DFT results

Formula; Symmetry; Theory; net magnetization [μ_B/atom]
Al39AsP40; Cm; r2SCAN; 0.00
Ag₃ThO₄; Pm3̄n, cubic; r2SCAN; 0.00
BaUO₄; Pbcm, orthorhombic; r²SCAN+rVV10; 0.00
Re₅B₆; P6₃/mmc, hexagonal; r2SCAN; 0.00